Simulation summary

crystal, system, theory, remark, result
amorphous Al2O3 surface with an OH density of 7.2 nm⁻², "reaction O-H* + MoO2Br2 → O-MoO2Br* + HBr at a full inhibitor layer of bis(dimethylamino)dimethylsilane (bound by SiMe2(NMe2)2 + H* → SiC4H12N* + C2H7N; 1.8 per nm²), less one molecule per cell,, A = 1.11 nm², P = 10 Pa", transition-state theory on HSE06-D3(BJ)//r2SCAN+rVV10, not checked against measurements; one patch of a glass that a learned potential made; the slab has a lower form; with estimated vibrations, "log10(r_net / s⁻¹) per site at 250 °C, competing reactions neglected 4.1; log10(r_net / s⁻¹) per site at 400 °C, competing reactions neglected 4.1; log10(r_net / s⁻¹) per site at 550 °C, competing reactions neglected 4.0"
amorphous HfO2 with 6.7 OH per nm², "reaction O-H* + HfCp(NMe2)3 → O-Hf(C5H5)(NMe2)2* + HNMe2 (HfCp(NMe2)3 = (cyclopentadienyl)tris(dimethylamido)hafnium) at a full inhibitor layer of butanethiol (bound by BuSH + OH* → C4H9S* + H2O; 3.3 per nm²), 1.19 nm² cell, gas at 10 Pa", transition-state theory on ωB97M-V//r2SCAN+rVV10, not checked against measurements; one patch of a glass that a learned potential made; with estimated vibrations, "log10(r_net / s⁻¹) per site at 150 °C, competing reactions neglected -12.5; log10(r_net / s⁻¹) per site at 250 °C, competing reactions neglected -10.8; log10(r_net / s⁻¹) per site at 350 °C, competing reactions neglected -9.6"
Ru(0001) precovered with one monolayer of H in threefold fcc hollows, "reaction H2 → H* + H*, A = 1.01 nm², P = 10 Pa", transition-state theory on rev-vdW-DF2//r2SCAN+rVV10, r2SCAN+rVV10 missed its lab check on barriers; assumes that the H is carried off; the product is barely a minimum, "log10(r_net / s⁻¹) per site at 150 °C, competing reactions neglected -6.8; log10(r_net / s⁻¹) per site at 250 °C, competing reactions neglected -4.9; log10(r_net / s⁻¹) per site at 350 °C, competing reactions neglected -3.6; log10(r_net / s⁻¹) per site at 450 °C, competing reactions neglected -3.0"
methylated amorphous SiO2 with 2.8 Si-CH3/nm² and 1.4 OH/nm² (model of SiOCH), "reaction O-[C3H9Si]* + Ru(EtCp)(NC4H4) → O-Ru(NC4H4)* + [C3H9Si]EtCp (Ru(EtCp)(NC4H4) = (ethylcyclopentadienyl)(pyrrolyl)ruthenium) at a full inhibitor layer of (dimethylamino)trimethylsilane (bound by SiMe3(NMe2) + H* → SiC3H9* + C2H7N; 0.7 per nm²), A = 1.45 nm², P = 10 Pa", transition-state theory on ωB97M-V//r2SCAN+rVV10, "not checked against measurements; a higher saddle may lie on the way; from a constrained structure, not a true saddle; one patch of a glass that a learned potential made; the slab may have a lower form; with estimated vibrations", "log10(r_net / s⁻¹) per site at 150 °C, competing reactions neglected -50.2; log10(r_net / s⁻¹) per site at 250 °C, competing reactions neglected -41.1; log10(r_net / s⁻¹) per site at 350 °C, competing reactions neglected -34.8"
β-Si3N4(0001) with 6.0 OH and 6.0 NH per nm², "reaction AcOH → OAc* + H* (by O-H scission, opening one of the surface's Si-N bonds; AcOH = acetic acid), 1.50 nm² cell, gas at 10 Pa", transition-state theory on ωB97M-V//r2SCAN+rVV10, "r2SCAN+rVV10 missed its lab check on sticking probabilities; a higher saddle may lie on the way; a lower path may exist; the product can fall back, so it assumes a further step that takes 1 s; the slab has a lower form; with estimated vibrations", "log10(r_net / s⁻¹) per site at 150 °C, competing reactions neglected -21.6; log10(r_net / s⁻¹) per site at 250 °C, competing reactions neglected -20.2; log10(r_net / s⁻¹) per site at 350 °C, competing reactions neglected -19.2; log10(r_net / s⁻¹) per site at 450 °C, competing reactions neglected -18.5"
pristine Mo(110), "reaction [C6H5N]H* + SiH3(NiPr2) → [C6H5N]SiH3* + HNiPr2 (SiH3(NiPr2) = (diisopropylamino)silane) at a full inhibitor layer of aniline (bound by aniline → C6H6N* + ½ H2; 2.6 per nm²), A = 1.54 nm², P = 10 Pa", transition-state theory on r2SCAN+rVV10, not checked against measurements; an unconfirmed saddle; with estimated vibrations, "log10(r_net / s⁻¹) per site at 150 °C, competing reactions neglected -16.6; log10(r_net / s⁻¹) per site at 250 °C, competing reactions neglected -13.8; log10(r_net / s⁻¹) per site at 350 °C, competing reactions neglected -11.8"
bare (100) face of TiN, "reaction Ru(PhEt)(Et-chd) → Ru(PhEt)* + Et-chd* (Ru(PhEt)(Et-chd) = (1-ethyl-1,4-cyclohexadiene)(ethylbenzene)ruthenium) at a full inhibitor layer of 3-hexyne (bound by hexyne → C6H9* + ½ H2; 2.8 per nm²), A = 1.78 nm², P = 10 Pa", transition-state theory on r2SCAN+rVV10, "not checked against measurements; from a constrained structure, not a true saddle; the final products' energy is unknown; with estimated vibrations", "log10(r_net / s⁻¹) per site at 150 °C, competing reactions neglected -39.7; log10(r_net / s⁻¹) per site at 250 °C, competing reactions neglected -32.4; log10(r_net / s⁻¹) per site at 350 °C, competing reactions neglected -27.4"
pristine W(110), "reaction C5H13O2Si* + H2 → C5H14O2Si + H* at a full inhibitor layer of trimethoxy(propyl)silane (bound by Si(nPr)(OMe)3 → SiC5H13O2* + CH2O* + ½ H2; 2.0 per nm²), A = 1.48 nm², P = 10 Pa", transition-state theory on r2SCAN+rVV10, this method missed its lab check on layers' densities and losses; a higher saddle may lie on the way; the loss may only thin the layer; the reference surface relaxed to a lower form, "log10(r_net / s⁻¹) per site at 150 °C, competing reactions neglected -9.5; log10(r_net / s⁻¹) per site at 250 °C, competing reactions neglected -3.6; log10(r_net / s⁻¹) per site at 350 °C, competing reactions neglected -0.6; log10(r_net / s⁻¹) per site at 450 °C, competing reactions neglected 0.9"